First-principles data

gaseous In(SiH3), name: (silyl)indium; binary-encounter-Bethe (BEB) theory on Hartree-Fock orbitals with an ωB97M-V threshold (remark: not checked against measurements); peak total electron-impact ionization cross section: 9.62 Å²; electron energy at the peak of the ionization cross section: 56 eV
the reaction NH3* + I* → NH2* + HI* on Ru/Si-terminated CsCl-type RuSi(110); RPBE//rev-vdW-DF2 (remark: not checked against measurements); reaction energy (each species adsorbed separately): 1.76 eV